Calculated properties

amino-functionalized HfO₂(001) (monoclinic phase, μ-NH₂ coverage 3.8/nm², μ-OH coverage 3.8/nm²), reaction O-H* + MoF6 → O-MoF5* + HF, supercell area 1.06 nm², p_gas = 10 Pa / transition-state theory on HSE06-D3(BJ)//r²SCAN+rVV10 (remark: r2SCAN+rVV10 missed its lab check on sticking probabilities; a lower path may exist; includes a surface proton's move; the slab has a lower form) / Arrhenius parameter Ea for the rate constant from the adsorbed state at 250 °C 0.82 eV / log10[k(250 °C)/s⁻¹] for the adsorbed precursor state reacting 5.4
bare W(110), reaction Hf(NMe2)4 → C8H23HfN4* + H* (by C-H scission; Hf(NMe2)4 = tetrakis(dimethylamido)hafnium) at a full inhibitor layer of butanethiol (bound by BuSH → C4H9S* + ½ H2; 6.1 per nm²), less one molecule per cell,, 1.48 nm² cell, gas at 10 Pa / transition-state theory on rev-vdW-DF2//r²SCAN+rVV10 (remark: not checked against measurements; a higher saddle may lie on the way; an unconfirmed saddle; the reference layer relaxed to a lower form; with estimated vibrations) / Arrhenius parameter Ea for the rate constant from the adsorbed state at 250 °C 2.89 eV / log10[k(250 °C)/s⁻¹] for the adsorbed precursor state reacting -19.3 / log10 of the reactive sticking coefficient at 250 °C -34.1